[r2SCAN] PbSi2Ge3 in C222, orthorhombic: volume = 24.2 Å³/atom
[PBEsol] Ir3Fe in Cmcm, orthorhombic: net moment = 0.00 μB/atom
[PBEsol] FeZrH in Pmma, orthorhombic: energy of formation = -0.34 eV/atom
[PBEsol] Pd4Nb4Si3Ge in Pm, monoclinic: density of states within about 0.4 eV of the Fermi level = 0.577 states/eV per atom
[PET-MAD-S 1.6 (machine-learned potential)] Al5NiRu4 in C2/m, monoclinic, +3% uniaxial strain along [010]: energy relative to the unstrained cell = 10.41 meV/atom, uniaxial stress, positive in tension = 8.599 GPa
[r2SCAN] Mn2CaCs2Te4 in C2/m, monoclinic (remark: not the ground state): volume = 37.8 Å³/atom
[SevenNet-0 (machine-learned potential)] Ni5HfAs in P4/mmm, tetragonal (remark: without LO-TO splitting): top optical phonon = 260 cm-1
[TASK] SnMnInTlI6 in R3, rhombohedral: hole mass (harmonic mean over directions) = 0.542 m_e, largest spin moment on one atom = 4.526 μB
[MS1] IrLu3O6 in R-3, rhombohedral: calculated smallest direct gap = 2.452 eV
[LDA] Ge4SSeTe2 in P-4m2: volume = 23.7 Å³/atom
[PET-OMat-S (machine-learned potential)] V5Mo4 in P-3m1: lowest optical phonon at the zone centre (negative if imaginary) = 132.0 cm⁻¹
[PET-OMAD-S (machine-learned potential)] BiGa2Cu6Sb in P-6m2, hexagonal: elastic constant C11 = 108.4 GPa, elastic constant C12 = 118.0 GPa, elastic constant C13 = 57.02 GPa, elastic constant C33 = 142.8 GPa, elastic constant C44 = 2.33 GPa
[HSE06] Mn2Sb3 in R-3c (remark: doubtful: it includes the strain energy of another functional's geometry): energy of formation = 0.23 eV/atom
[PET-OMat-S (machine-learned potential)] Sn3AgAu4Sr2 in P-4m2, tetragonal, +1% biaxial strain in the (001) plane: energy relative to the unstrained cell = 0.313 meV/atom, mean in-plane stress, positive in tension = 0.183 GPa
[PBEsol] Ni2Co5 in I4/mmm, tetragonal, at 2 GPa (remark: doubtful): largest spin moment on one atom = 1.643 μB
[HSE06] Ni3AuIn5Sn3 in Cm: energy of formation = -0.22 eV/atom